When one N2 molecule on free-standing pristine graphene is calculated with RPBE-D3(0) on r2SCAN+rVV10 geometries (remark: r2SCAN+rVV10 missed its lab check on the few such cases measured; bonds of the sheet break open; the gas bonds to the opening on its way, and may stay there; partly strain, at r2SCAN+rVV10's lattice constant), the energy at the translocation transition state relative to the isolated gas species and membrane is 7.67 eV and the energy barrier Eb for crossing the membrane from the physisorption well is 7.79 eV. When a single Ne atom on free-standing single-layer 1H-WSe₂ with a monovacancy in the upper Se plane is calculated with HSE06-D3(BJ) on r2SCAN+rVV10 geometries (remark: r2SCAN+rVV10 missed its lab check on the few such cases measured; bonds of the sheet break open; new bonds form within the sheet; partly strain, at r2SCAN+rVV10's lattice constant), the energy at the translocation transition state relative to the isolated gas species and membrane is 7.01 eV, the energy barrier for transmission through the membrane from the physisorbed state on the upper side is 7.07 eV and the overall permeation barrier measured from the well inside the opening is 4.58 eV. When one Ne atom on free-standing monolayer 1H-WS2 with a vacancy of one W and three of its S neighbours (cut from the upper face) is calculated with RPBE-D3(0) on r2SCAN+rVV10 geometries (remark: r2SCAN+rVV10 missed its lab check on the few such cases measured; the defect has reconstructed, with an atom moved to another site; partly strain, at r2SCAN+rVV10's lattice constant), the energy at the translocation transition state relative to the isolated gas species and membrane is 2.69 eV and the energy barrier for transmission through the membrane from the physisorbed state on the upper side is 2.74 eV.